{"formula": "α-TeO2", "xc": "diffusion Monte Carlo on cohesion (with LDA's fixed nodes, against r2SCAN)", "ΔE_coh (DMC − DFT) [eV per atom]": -0.23}
{"formula": "orthorhombic Y(NH2)Te", "sg": "Pnma, No. 62", "xc": "diffusion Monte Carlo on cohesion (with LDA's fixed nodes, against r2SCAN+rVV10)", "ΔE_coh (DMC − DFT) [eV per atom]": 0.03}
{"formula": "monoclinic IO2", "sg": "P21/c, No. 14", "xc": "diffusion Monte Carlo on cohesion (with LDA's fixed nodes, against r2SCAN)", "ΔE_coh (DMC − DFT) [eV per atom]": -0.23}
{"formula": "cubic Ca3AsN", "xc": "diffusion Monte Carlo on cohesion (with LDA's fixed nodes, against r2SCAN+rVV10)", "ΔE_coh (DMC − DFT) [eV per atom]": -0.40}
{"formula": "tetragonal Be3P2", "sg": "P-4m2, No. 115", "xc": "diffusion Monte Carlo on cohesion (with LDA's fixed nodes, against r2SCAN+rVV10)", "ΔE_coh (DMC − DFT) [eV per atom]": -0.43}
{"formula": "tetragonal Al2TeO6", "sg": "P42/mnm, No. 136", "xc": "diffusion Monte Carlo on cohesion (with LDA's fixed nodes, against r2SCAN)", "ΔE_coh (DMC − DFT) [eV per atom]": -0.12}
{"formula": "hexagonal LiBeSb", "sg": "P63mc, No. 186", "xc": "diffusion Monte Carlo on cohesion (with LDA's fixed nodes, against r2SCAN+rVV10)", "ΔE_coh (DMC − DFT) [eV per atom]": -0.25}
{"formula": "hexagonal NaBeSb", "sg": "P63/mmc, No. 194", "xc": "diffusion Monte Carlo on cohesion (with LDA's fixed nodes, against r2SCAN)", "ΔE_coh (DMC − DFT) [eV per atom]": -0.16}
{"formula": "CaMg2Sb2", "sg": "P-3m1", "xc": "diffusion Monte Carlo on cohesion (with LDA's fixed nodes, against r2SCAN+rVV10)", "ΔE_coh (DMC − DFT) [eV per atom]": -0.29}
{"formula": "monoclinic (NH4)2HAsO4", "sg": "P21/c, No. 14", "xc": "diffusion Monte Carlo on cohesion (with LDA's fixed nodes, against r2SCAN+rVV10)", "ΔE_coh (DMC − DFT) [eV per atom]": -0.02}
{"formula": "tetragonal BaBeO2", "sg": "I4/mcm, No. 140", "xc": "diffusion Monte Carlo on cohesion (with LDA's fixed nodes, against r2SCAN+rVV10)", "ΔE_coh (DMC − DFT) [eV per atom]": -0.27}
{"formula": "hexagonal Li3P", "sg": "P63/mmc", "xc": "diffusion Monte Carlo on cohesion (with LDA's fixed nodes, against r2SCAN+rVV10)", "ΔE_coh (DMC − DFT) [eV per atom]": -0.05}